With ωB97M-V/SMD//B3LYP-D4, we obtain for Si-Si cleavage by HF<sub>2</sub>⁻(aq) in silicon modeled as the SiH<sub>3</sub>-SiH<sub>3</sub> cluster (2 additional explicit water molecules, 1 M etchant, associative mechanism, second alternative to the lowest pathway found) (remark: this method missed its lab check) a Gibbs free energy barrier at 25 °C (largest rise from the reactants or any preceding minimum) of 94.4 kJ mol⁻¹. With PBE0-D3(BJ)/SMD//B3LYP-D4, we obtain for Ga–P oxidation by H<sub>2</sub>O<sub>2</sub>(aq) in GaP modeled as the Ga(OH)<sub>2</sub>(H<sub>2</sub>O)-PH<sub>2</sub> cluster (no further explicit waters, etchant at 1 mol/L, an alternative to the lowest path found, multistep oxidation) (remark: this method missed its lab check; the metal has fewer neighbors than in many solids, so may react far more easily than its film; the metal may hold too few waters; ωB97M-V's barriers on metals are below measured ones) a Gibbs free energy barrier at 25 °C (largest rise from the reactants or any preceding minimum) of 82.6 kJ mol⁻¹. With LC-ωPBE-D3(BJ)/SMD//B3LYP-D4, we obtain for the rupture of the Si–N linkage of Si(OH)F<sub>2</sub>-NHSiH<sub>3</sub>, a molecular model of silicon nitride, by HF together with H<sub>3</sub>PO<sub>4</sub> in aqueous medium (reactants plus 3 explicit H2O, preformed etchant complex conc. 1 M, associative mechanism) (remark: this method missed its lab check; ωB97M-V's Si-N barriers are far below those from measured etch rates) a Gibbs free energy barrier at 25 °C (largest rise from the reactants or any preceding minimum) of 38.2 kJ mol⁻¹ and a log10 of the per-bond transition state theory rate in s⁻¹ at 25 °C with 1 M preformed etchant complex of 6.1. Calculations on the aqueous cleavage of the Si-As bond of SiH2(OH)-AsH2 (a cluster model of arsenic-doped silicon) by HF with H3O⁺ (reactants plus 3 explicit H2O, preformed etchant complex conc. 1 M, associative mechanism) with LC-ωPBE-D3(BJ)/SMD//B3LYP-D4 (remark: this method missed its lab check) yield a Gibbs free energy barrier at 25 °C (largest rise from the reactants or any preceding minimum) of 51.3 kJ mol⁻¹ and a log10 of the per-bond transition state theory rate in s⁻¹ at 25 °C with 1 M preformed etchant complex of 3.8. Calculations on the aqueous oxidation of the Si-Si bond of Si(OH)-Si at a corner of a ten-atom cage cut from silicon and capped with H, as on a (111) face (a cluster model of silicon) by H2O2 with NH3 (3 further explicit waters, etchant at 1 mol/L, its parts already together, an alternative to the lowest path found, multistep oxidation) with r2SCAN-D4/SMD//B3LYP-D4 (remark: this method missed its lab check) yield a Gibbs free energy barrier at 25 °C (largest rise from the reactants or any preceding minimum) of 39.9 kJ mol⁻¹. With ωB97M-V/SMD//B3LYP-D4, we obtain for Si–O bond cleavage in Si(OSiH<sub>3</sub>)<sub>3</sub>-OSiH<sub>3</sub> (SiO<sub>2</sub> cluster model) by HF with H<sub>3</sub>PO<sub>4</sub> in aqueous solution (reactants plus 3 explicit H2O, preformed etchant complex conc. 1 M, associative mechanism) (remark: this method missed its lab check) a Gibbs free energy barrier at 25 °C (largest rise from the reactants or any preceding minimum) of 70.3 kJ mol⁻¹ and a log10 of the per-bond transition state theory rate in s⁻¹ at 25 °C with 1 M preformed etchant complex of 0.5. With ωB97M-V/SMD//B3LYP-D4, we obtain for H<sub>3</sub>O⁺-assisted hydrolysis of Si(OSiH<sub>3</sub>)<sub>2</sub>F–OSiH<sub>3</sub> (a cluster mimicking SiO<sub>2</sub>) at the Si–O bond in water (3 extra explicit H2O, [etchant] = 1 M, associative pathway) (remark: this method missed its lab check; probably too high, as the hydronium must stay beside the bond) a Gibbs free energy barrier at 25 °C (largest rise from the reactants or any preceding minimum) of 91.4 kJ mol⁻¹, a log10 k (Eyring, per bond, k in s⁻¹, 25 °C, 1 M etchant) of -3.2 and a log10 of the bimolecular Eyring rate constant per bond (L mol⁻¹ s⁻¹, 25 °C, dilute limit) of -3.2. With LC-ωPBE-D3(BJ)/SMD//B3LYP-D4, we obtain for aqueous-phase scission of the zirconium–oxygen bond in Zr(OH)<sub>3</sub>-OZr(OH)<sub>3</sub> (a molecular model for ZrO<sub>2</sub>) by the HF<sub>2</sub>⁻ ion (with 3 more explicit water molecules and 1 mol dm⁻³ etchant, entering group attaches to the metal first, not the most favourable route found) (remark: this method missed its lab check; the metal has fewer neighbors than in many solids, so may react far more easily than its film; the metal may hold too few waters; ωB97M-V's barriers on metals are below measured ones; forms with a further bridge, which can be much lower, were left out) a Gibbs free energy barrier at 25 °C (largest rise from the reactants or any preceding minimum) of 50.5 kJ mol⁻¹. Calculations on aqueous Y-O scission with HCl as the etching species (YF<sub>2</sub>(H<sub>2</sub>O)-OY(OH)<sub>2</sub>(H<sub>2</sub>O) cluster for Y<sub>2</sub>O<sub>3</sub>) (reactants plus 3 explicit H2O, preformed etchant complex conc. 1 M, incoming group attaches to the metal first) with ωB97M-V/SMD//B3LYP-D4 (remark: this method missed its lab check; the metal has fewer neighbors than in many solids, so may react far more easily than its film; the metal may hold too few waters; ωB97M-V's barriers on metals are below measured ones; forms with a further bridge, which can be much lower, were left out) yield a Gibbs free energy barrier at 25 °C (largest rise from the reactants or any preceding minimum) of 45.8 kJ mol⁻¹ and a log10 of the per-bond transition state theory rate in s⁻¹ at 25 °C with 1 M preformed etchant complex of 4.8. With r2SCAN-D4/SMD//B3LYP-D4, we obtain for the aqueous cleavage of the Si-O bond of Si(OSiH3)2(CH3)-OSiH3 (a cluster model of a low-k organosilicate) by water (helped by acetic acid) (3 additional explicit H₂O, etchant at 1 mol L⁻¹, alternative pathway (associative) rather than the lowest found) (remark: this method missed its lab check) a Gibbs free energy barrier at 25 °C (largest rise from the reactants or any preceding minimum) of 91.7 kJ mol⁻¹. With ωB97M-V/SMD//B3LYP-D4, we obtain for aqueous Ti-O scission with H<sub>3</sub>PO<sub>4</sub> as the etching species (Ti(OH)<sub>3</sub>-OTi(OH)<sub>3</sub> cluster for TiO<sub>2</sub>) (4 extra explicit H2O, [etchant] = 1 M, incoming ligand coordinates to the metal first) (remark: this method missed its lab check; a lower path may exist; the metal has fewer neighbors than in many solids, so may react far more easily than its film; the metal may hold too few waters; ωB97M-V's barriers on metals are below measured ones; forms with a further bridge, which can be much lower, were left out) a Gibbs free energy barrier at 25 °C (largest rise from the reactants or any preceding minimum) of 46.4 kJ mol⁻¹ and a log10 k (Eyring, per bond, k in s⁻¹, 25 °C, 1 M etchant) of 4.7. Calculations on aqueous Al-O scission with HCl as the etching species (Al(OH)F(H<sub>2</sub>O)-OAl(OH)<sub>2</sub>(H<sub>2</sub>O) cluster for Al<sub>2</sub>O<sub>3</sub>) (reactants plus 3 explicit H2O, preformed etchant complex conc. 1 M, incoming group attaches to the metal first) with LC-ωPBE-D3(BJ)/SMD//B3LYP-D4 (remark: this method missed its lab check; the metal has fewer neighbors than in many solids, so may react far more easily than its film; the metal may hold too few waters; ωB97M-V's barriers on metals are below measured ones; forms with a further bridge, which can be much lower, were left out) yield a Gibbs free energy barrier at 25 °C (largest rise from the reactants or any preceding minimum) of 62.5 kJ mol⁻¹ and a log10 of the per-bond transition state theory rate in s⁻¹ at 25 °C with 1 M preformed etchant complex of 1.8. With r2SCAN-D4/SMD//B3LYP-D4, we obtain for aqueous Si–H oxidation of Si(OH)<sub>3</sub>-H with ClO⁻ as the oxidizing agent (3 extra explicit H2O, [etchant] = 1 M, multistep oxidation pathway) (remark: this method missed its lab check; only the oxidant's O transfer was searched, and its Cl transfer may be much faster) a Gibbs free energy barrier at 25 °C (largest rise from the reactants or any preceding minimum) of 30.8 kJ mol⁻¹ and a log10 k (Eyring, per bond, k in s⁻¹, 25 °C, 1 M etchant) of 7.4. Calculations on the aqueous reaction of HCl with SnF<sub>3</sub>-NHSn(OH)<sub>3</sub> (a model cluster for the oxidised surface of tin nitride) that breaks the Sn–N bond (reactants plus 3 explicit H2O, preformed etchant complex conc. 1 M, incoming group attaches to the metal first) with ωB97M-V/C-PCM//B3LYP-D4 (remark: this method missed its lab check; rough, as its top isn't a saddle; the metal has fewer neighbors than in many solids, so may react far more easily than its film; the metal may hold too few waters; ωB97M-V's barriers on metals are below measured ones; forms with a further bridge, which can be much lower, were left out) yield a Gibbs free energy barrier at 25 °C (largest rise from the reactants or any preceding minimum) of 102.7 kJ mol⁻¹ and a log10 of the per-bond transition state theory rate in s⁻¹ at 25 °C with 1 M preformed etchant complex of -5.2. With PBE0-D3(BJ)/SMD//B3LYP-D4, we obtain for the aqueous reaction of H<sub>3</sub>PO<sub>4</sub> with GeF<sub>3</sub>-NHGe(OH)<sub>3</sub> (a model cluster for the oxidised surface of germanium nitride) that breaks the Ge–N bond (3 extra explicit H2O, [etchant] = 1 M, associative pathway) (remark: this method missed its lab check) a Gibbs free energy barrier at 25 °C (largest rise from the reactants or any preceding minimum) of 62.4 kJ mol⁻¹ and a log10 k (Eyring, per bond, k in s⁻¹, 25 °C, 1 M etchant) of 1.9. With r2SCAN-D4/SMD//B3LYP-D4, we obtain for the reaction of Si(GeH<sub>3</sub>)<sub>2</sub>(OH)–GeH<sub>3</sub> (model compound for SiGe) with HF and the H<sub>3</sub>O⁺ ion that cleaves the Si–Ge linkage in water (1 M pre-complexed etchant, +3 explicit H2O, associative route, alternative to the lowest route found) (remark: this method missed its lab check; ωB97M-V's barriers for Ge and SiGe are far above those from measured etch rates) a Gibbs free energy barrier at 25 °C (largest rise from the reactants or any preceding minimum) of 106.1 kJ mol⁻¹. Calculations on the aqueous reaction of HCl with Sn(OH)<sub>3</sub>-NHSn(OH)<sub>3</sub> (a model cluster for the oxidised surface of tin nitride) that breaks the Sn–N bond (reactants plus 3 explicit H2O, preformed etchant complex conc. 1 M, incoming group attaches to the metal first) with r2SCAN-D4/SMD//B3LYP-D4 (remark: this method missed its lab check; the metal has fewer neighbors than in many solids, so may react far more easily than its film; the metal may hold too few waters; ωB97M-V's barriers on metals are below measured ones; forms with a further bridge, which can be much lower, were left out) yield a Gibbs free energy barrier at 25 °C (largest rise from the reactants or any preceding minimum) of 74.0 kJ mol⁻¹ and a log10 of the per-bond transition state theory rate in s⁻¹ at 25 °C with 1 M preformed etchant complex of -0.2. With PBE0-D3(BJ)/SMD//B3LYP-D4, we obtain for Si–Ge oxidation by H<sub>2</sub>O<sub>2</sub>(aq) in SiGe modeled as the SiH<sub>2</sub>(GeH<sub>3</sub>)-GeH<sub>3</sub> cluster (2 extra explicit H2O, [etchant] = 1 M, multistep oxidation pathway) (remark: this method missed its lab check; ωB97M-V's barriers for Ge and SiGe are far above those from measured etch rates) a Gibbs free energy barrier at 25 °C (largest rise from the reactants or any preceding minimum) of 116.3 kJ mol⁻¹ and a log10 k (Eyring, per bond, k in s⁻¹, 25 °C, 1 M etchant) of -7.6. With ωB97M-V/SMD//B3LYP-D4, we obtain for aqueous Sc-O scission with HF as the etching species (Sc(OH)F(H<sub>2</sub>O)-OSc(OH)<sub>2</sub>(H<sub>2</sub>O) cluster for Sc<sub>2</sub>O<sub>3</sub>) (3 extra explicit H2O, [etchant] = 1 M, incoming ligand coordinates to the metal first) (remark: this method missed its lab check; the metal has fewer neighbors than in many solids, so may react far more easily than its film; the metal may hold too few waters; ωB97M-V's barriers on metals are below measured ones; forms with a further bridge, which can be much lower, were left out) a Gibbs free energy barrier at 25 °C (largest rise from the reactants or any preceding minimum) of 50.4 kJ mol⁻¹ and a log10 k (Eyring, per bond, k in s⁻¹, 25 °C, 1 M etchant) of 4.0. Calculations on the aqueous cleavage of the Ge-O bond of Ge(OH)3-OSiH3 (a cluster model of SiGe's oxide) by HF2⁻ (1 further explicit water, etchant at 1 mol/L, associative path) with r2SCAN-D4/SMD//B3LYP-D4 (remark: this method missed its lab check; with so few waters the barrier may be far off) yield a Gibbs free energy barrier at 25 °C (largest rise from the reactants or any preceding minimum) of 14.6 kJ mol⁻¹ and a log10 k (Eyring, per bond, k in s⁻¹, 25 °C, 1 M etchant) of 10.2. Calculations on the aqueous oxidation of the Si-Si bond of SiH(OH)2-SiH3 (a cluster model of silicon) by H2SO5 (3 further explicit waters, etchant at 1 mol/L, its parts already together, an alternative to the lowest path found, multistep oxidation) with LC-ωPBE-D3(BJ)/SMD//B3LYP-D4 (remark: this method missed its lab check) yield a Gibbs free energy barrier at 25 °C (largest rise from the reactants or any preceding minimum) of 99.3 kJ mol⁻¹. Calculations on the aqueous cleavage of the Si-F bond of Si(OH)3-F by acid hydrolysis with H3O⁺ (no further explicit waters, etchant at 1 mol/L, associative path) with r2SCAN-D4/SMD//B3LYP-D4 (remark: this method missed its lab check; with so few waters the barrier may be far off) yield a Gibbs free energy barrier at 25 °C (largest rise from the reactants or any preceding minimum) of 133.5 kJ mol⁻¹ and a log10 k (Eyring, per bond, k in s⁻¹, 25 °C, 1 M etchant) of -10.6. With PBE0-D3(BJ)/SMD//B3LYP-D4, we obtain for the aqueous oxidation of the Ge-Si bond of GeH2-Si on an edge of a ten-atom cage cut from silicon and capped with H, as on a (100) face, with Si elsewhere (a cluster model of SiGe) by H2O2 (3 extra explicit H2O, [etchant] = 1 M, multistep oxidation pathway) (remark: this method missed its lab check; ωB97M-V's barriers for Ge and SiGe are far above those from measured etch rates) a Gibbs free energy barrier at 25 °C (largest rise from the reactants or any preceding minimum) of 119.3 kJ mol⁻¹ and a log10 k (Eyring, per bond, k in s⁻¹, 25 °C, 1 M etchant) of -8.1. With ωB97M-V/C-PCM//B3LYP-D4, we obtain for Cd–Te oxidation by H<sub>2</sub>O<sub>2</sub>(aq) in CdTe modeled as the Cd(OH)(H<sub>2</sub>O)<sub>2</sub>-TeH cluster (alternative path (not the lowest found) via multi-step oxidation, 3 extra explicit waters, 1 M etchant) (remark: this method missed its lab check; probably too high, as this functional overestimates saddles with a long O-O bond; the metal has fewer neighbors than in many solids, so may react far more easily than its film; the metal may hold too few waters; ωB97M-V's barriers on metals are below measured ones) a Gibbs free energy barrier at 25 °C (largest rise from the reactants or any preceding minimum) of 109.4 kJ mol⁻¹.